Computed values

With DFT (r2SCAN), we obtain for CaH₆RuY (space group F4̄3m, no. 216) a G of 43 GPa and a modulus of elasticity in tension of 109 GPa. With r²SCAN+rVV10, we obtain for Ba₂GeS₄ (space group Pnma, no. 62) a G of 14 GPa and a modulus of elasticity in tension of 38 GPa. With DFT (r2SCAN), we obtain for AlGaO₈P₂ (space group P3₁21, no. 152) a G of 31 GPa and a modulus of elasticity in tension of 73 GPa. Calculations on Ni₄Sb₄Zr₃ (space group I4̄2m, no. 121) with DFT-PBEsol yield a G of 68 GPa and a modulus of elasticity in tension of 171 GPa. With DFT (r2SCAN), we obtain for CuSi₄Ti₂ (space group Cmcm, no. 63) a G of 109 GPa and a modulus of elasticity in tension of 259 GPa. With DFT (r2SCAN), we obtain for Hf3AlN (space group Cmcm) a G of 107 GPa and a modulus of elasticity in tension of 264 GPa. When Hf3AlN (phase not stated) is measured, the shear modulus is 100 GPa (ceramic) and the Young's modulus is 246 GPa (ceramic). With DFT (r2SCAN), we obtain for B₂Be₃Mn₂ (space group Cmmm, no. 65) a G of 152 GPa and a modulus of elasticity in tension of 338 GPa. Calculations on YP5 (space group P21/m) with r²SCAN+rVV10 yield a G of 47 GPa and a modulus of elasticity in tension of 116 GPa.